First-principles data

Sc₂CrNi₉ in P4/mmm, no. 123 by PBEsol => N(E) within ~0.4 eV of EF 0.860 states/eV per atom, near-EF spin polarization 30.18 %, largest on-site spin moment 1.155 μB
FeCoSi in Pnma, no. 62, external pressure of 2.5 GPa by HISS (remark: doubtful: the run may have ended in a false, metastable or unconverged electronic or spin state) => N(E) within ~0.4 eV of EF 0.257 states/eV per atom, near-EF spin polarization -28.30 %, largest on-site spin moment 2.868 μB
ordered Sc₄GeNSe₁.₅S₀.₅ in C2/m, no. 12 by r2SCAN => N(E) within ~0.4 eV of EF 0.316 states/eV per atom
ordered Ta₀.₅Nb₀.₅Mo₆ in R-3, no. 148 by vdW-DF2 => N(E) within ~0.4 eV of EF 0.593 states/eV per atom
Ba5SrLa2In8 in I4/mmm by r2SCAN => N(E) within ~0.4 eV of EF 0.631 states/eV per atom
PbO₂ (lead dioxide) in Pnma, no. 62, +1.5% biaxial (010) strain at constant perpendicular cell length by r2SCAN (remark: doubtful: the average over energy may be far from the value at the Fermi level itself, and can even change the other way) => N(E) within ~0.4 eV of EF 0.579 states/eV per atom
Cu2Co2TeO6 in C2/m by SOGGA => N(E) within ~0.4 eV of EF 0.575 states/eV per atom, near-EF spin polarization -50.00 %, largest on-site spin moment 2.444 μB
TaTiP in Pnma by BEEF-vdW => N(E) within ~0.4 eV of EF 0.427 states/eV per atom